DFT results

- monoclinic HfO2 (No. 14), H in an interstitial position complexed with N substituting for O, on the O site with 3 Hf neighbours at a mean 2.08 Å, net spin 1 μB at charge +3 and 0 μB at charge +2, in a metastable form at charge +3: DD-r2SCAN (remark: it has rearranged away from the named sites; one charge is never the lowest (negative U); the pair isn't bound at some charges; such values missed their lab check) emission bandwidth at 0 K for electron capture by a center of charge +3 0.63 eV
- 4H-SiC, N in an interstitial position, net spin 1 μB at charge 0 and 0 μB at charge -1, in a metastable form at charge 0: DD-r2SCAN (remark: such values missed their lab check) emission FWHM at 0 K for hole capture in charge state -1 0.35 eV
- w-AlN, Sn substituting for Al, net spin 0 μB at charge +1 and 1 μB at charge 0: HSE06 (remark: one charge is never the lowest (negative U); such values missed their lab check) emission FWHM at 0 K for hole capture in charge state 0 0.58 eV
- β-Si3N4 (P63/m), interstitial H next to interstitial O, net spin 1 μB at charge -2 and 0 μB at charge -3, in a metastable form at charge -2: DD-r2SCAN (remark: one charge is never the lowest (negative U); the pair isn't bound at some charges; such values missed their lab check) emission bandwidth at 0 K for electron capture by a center of charge -2 0.82 eV, emission FWHM at 0 K for hole capture in charge state -3 0.62 eV
- monoclinic ZrO2 (No. 14), W substituting for Zr, net spin 0 μB at charge +2 and 1 μB at charge +1: HSE06 (remark: such values missed their lab check) emission bandwidth at 0 K for electron capture by a center of charge +2 0.57 eV
- quartz (SiO2) (No. 154), Ir substituting for Si, net spin 2 μB at charge -1 and 1 μB at charge -2: HISS (remark: such values missed their lab check) emission FWHM at 0 K for hole capture in charge state -2 0.57 eV
- sapphire (Al2O3), Ru in an interstitial position, net spin 2 μB at charge +4 and 1 μB at charge +3: HSE06 (remark: the same atoms are lower as another defect; it has rearranged away from the named sites; an unsure charge correction; such values missed their lab check) emission bandwidth at 0 K for electron capture by a center of charge +4 0.71 eV
- monoclinic Ga2O3, As substituting for O, on the O site with 3 Ga neighbours at a mean 1.91 Å, net spin 0 μB at charge +3 and 1 μB at charge +2, in a metastable form at charge +3: HISS (remark: it has rearranged away from the named sites; one charge is never the lowest (negative U); the host also self-traps holes; such values missed their lab check) emission FWHM at 0 K for hole capture in charge state +2 0.43 eV